| Compound | Case | Functional | G0W0 quasiparticle band gap including spin-orbit coupling (r2SCAN starting point) [eV] | Conduction band edge spin splitting (r2SCAN+G0W0 with SOC) [eV] | Energy of the lowest unoccupied d level above the conduction band minimum (G0W0 on r2SCAN, with SOC) [eV] |
|---|---|---|---|---|---|
| ilmenite-type MgMnO3 | start: r²SCAN | spin-polarised G0W0@r2SCAN (with PBEsol+U's spin-orbit coupling added) | 3.69 | 0.09 | 0.00 |